Simulation summary

According to DFT-r2SCAN, PbRh3Ge2 in P-62m, No. 189 has an E_form of -0.39 eV atom⁻¹.